gaseous [MgBr2]2, name: magnesium dibromide dimer; CCSD(T)//ωB97X-D3(BJ) (remark: not checked against measurements); adiabatic ionization energy: 9.80 eV; vertical EA: 0.71 eV; adiabatic electron affinity (AEA) for forming the rearranged anion: 1.83 eV; vertical photodetachment energy of the anion in its rearranged form: 2.76 eV
gaseous Rh(vtms)(CO), name: carbonyl(vinyltrimethylsilane)rhodium; ωB97M-V//ωB97X-D3(BJ) (remark: not checked against measurements); IP_ad (cation rearranges during geometry optimization): 6.45 eV
gaseous P(iPr)3, name: triisopropylphosphine; ωB97M-V//ωB97X-D3(BJ) (remark: not checked against measurements); adiabatic ionization energy: 7.28 eV
gaseous B(iPr)2, name: diisopropylboron; ωB97M-V//ωB97X-D3(BJ) (remark: not checked against measurements); adiabatic ionization energy: 5.56 eV
gaseous TiCl4(PH3), name: tetrachloro(phosphine)titanium; CCSD(T)//ωB97X-D3(BJ) (remark: not checked against measurements; DFT may falsely share the charge between the ion's pieces); adiabatic ionization potential (cation consists of loosely bound fragments): 9.39 eV